Q: What does ωB97M-V//ωB97X-D3(BJ) give for gaseous PtCl2(cod) (name: dichloro(1,5-cyclooctadiene)platinum)?
A: The C 2p character of the excess-electron orbital in the relaxed anion is 41 %, the Pt 5d character of the excess-electron orbital in the relaxed anion is 34 %, the Cl 3p character of the excess-electron orbital in the relaxed anion is 15 %, the fraction of the relaxed anion's excess-electron orbital outside the occupied free-atom shells is 4 % and the root-mean-square (RMS) radius of the orbital occupied by the extra electron in the geometry-optimized anion is 2.2 angstrom.